First-principles data

optB88-vdW//rev-vdW-DF2 predicts that the reaction Mo((CH3)3CN)2(N(CH3)2)2(g) + 4 N2H4(g) → Mo(s) + 12 HCN(g) + 17 H2(g) (remark: this method missed its lab check, putting depositions too far uphill) has an electronic energy change of the reaction, ΔE of 19.51 eV, a ΔG_rxn (200 °C, each gas at 1 bar) of -0.74 eV, a ΔG_rxn (300 °C, each gas at 1 bar) of -4.03 eV and a ΔG_rxn (400 °C, each gas at 1 bar) of -7.36 eV.

RPBE//rev-vdW-DF2 gives the reaction 1/2 [RhCl(PF3)2]2(g) + 1/2 Zn(C2H5)2(g) → Rh(s) + 1/2 ZnCl2(g) + 2 PF3(g) + 1/2 C2H4(g) + 1/2 C2H6(g) (remark: this method missed its lab check, putting depositions too far uphill) an electronic energy change of the reaction, ΔE of 0.12 eV, a ΔG_rxn (200 °C, each gas at 1 bar) of -1.86 eV, a ΔG_rxn (300 °C, each gas at 1 bar) of -2.23 eV and a ΔG_rxn (400 °C, each gas at 1 bar) of -2.59 eV.

rev-vdW-DF2 gives the reaction RuCp2(g) + 20 N2O(g) → Ru(s) + 10 CO2(g) + 5 H2(g) + 20 N2(g) (remark: this method missed its lab check, putting depositions too far uphill) an electronic energy change of the reaction, ΔE of -46.17 eV, a ΔG_rxn (200 °C, each gas at 1 bar) of -57.38 eV, a ΔG_rxn (300 °C, each gas at 1 bar) of -59.37 eV and a ΔG_rxn (400 °C, each gas at 1 bar) of -61.40 eV.

optB88-vdW//rev-vdW-DF2 gives the reaction Ir(EtCp)(cod)(g) + 2 chd(g) → Ir(s) + cyclo[C(CHCH3)CHCHCHCH](g) + 10/3 C6H6(g) + 9/2 H2(g) (chd: 1,3-cyclohexadiene, cod: 1,5-cyclooctadiene) (remark: this method missed its lab check, putting depositions too far uphill) an electronic energy change of the reaction, ΔE of 0.76 eV, a ΔG_rxn (200 °C, each gas at 1 bar) of -4.07 eV, a ΔG_rxn (300 °C, each gas at 1 bar) of -4.86 eV and a ΔG_rxn (400 °C, each gas at 1 bar) of -5.67 eV.